titanium disilicide (TiSi2) (Fddd), interstitial I diffusion, in its equilibrium configuration I kicks out a host Si and occupies its site, along the fastest diffusion direction [001] (a shortest, c longest), I2 pressure of 1 bar, assuming a dilute solution and no compound formation by r²SCAN + harmonic transition-state theory (remark: not checked against measurements; the small cell strains the interstitial, raising its energy; the small cell strains the saddle, raising its energy; one saddle of the network is mostly a move of host atoms, with an assumed prefactor; one hop wasn't confirmed by a DFT saddle, so a barrier may be higher) → common logarithm of the permeability coefficient in atoms per metre per second at 100 °C -88.6, common logarithm of the permeability coefficient in atoms per metre per second at 400 °C -41.4, common logarithm of the permeability coefficient in atoms per metre per second at 800 °C -19.4
hafnium monocarbide (HfC) (Fm-3m), interstitial Cl diffusion, lowest-energy state has Cl occupying a C site with that C displaced, Cl2 partial pressure 1 bar, assuming dilute solution and no compound by PBEsol + harmonic transition-state theory on rescaled r²SCAN geometries and vibrations (remark: not checked against measurements; a lower path may have been missed) → common logarithm of the permeability coefficient in atoms per metre per second at 100 °C -110.0, common logarithm of the permeability coefficient in atoms per metre per second at 400 °C -53.2, common logarithm of the permeability coefficient in atoms per metre per second at 800 °C -26.8
zirconium diboride (ZrB2) (P6/mmm), interstitial F diffusion, 1 bar F2 atmosphere, fastest transport direction, lying in the (001) plane, ideal dilute solution assumed, compound formation excluded by PBEsol + harmonic transition-state theory on rescaled r²SCAN geometries and vibrations (remark: not checked against measurements) → common logarithm of the permeability coefficient in atoms per metre per second at 100 °C -38.8, common logarithm of the permeability coefficient in atoms per metre per second at 400 °C -13.7, common logarithm of the permeability coefficient in atoms per metre per second at 800 °C -1.9
TiTaN2 (I41/amd), H migration by the interstitial mechanism, no tunneling, in the fastest direction, within the (001) plane, under 1 bar of H2, as if the solution stayed dilute and no compound formed by r²SCAN + harmonic transition-state theory (remark: not checked against measurements; the real crystal is probably full of vacancies, unlike this ideal one) → common logarithm of the permeability coefficient in atoms per metre per second at 100 °C -18.1, common logarithm of the permeability coefficient in atoms per metre per second at 400 °C -1.7, common logarithm of the permeability coefficient in atoms per metre per second at 800 °C 5.9
tantalum mononitride (TaN) (P-6m2), interstitial Br diffusion, in its stable configuration Br displaces N and occupies its site, along [001], where diffusion is fastest, HBr and H2 partial pressures of 1 bar each, dilute limit assumed, compound formation neglected by RPBE + harmonic transition-state theory on rescaled r²SCAN geometries and vibrations (remark: not checked against measurements; the small cell strains the interstitial, raising its energy; the small cell strains the saddle, raising its energy; a lower path may have been missed; reaching this path from the most stable site may cost more) → common logarithm of the permeability coefficient in atoms per metre per second at 100 °C -211.8, common logarithm of the permeability coefficient in atoms per metre per second at 400 °C -110.1, common logarithm of the permeability coefficient in atoms per metre per second at 800 °C -62.9